DFT results

Formula & Space group & Functional & Formation energy from the elements [eV atom⁻¹] \\
\hline
La3Ni4 & R-3m & r2SCAN & -0.25 \\
triclinic HgI₃Cl & P1, no. 1 & r2SCAN+rVV10 & -0.33 \\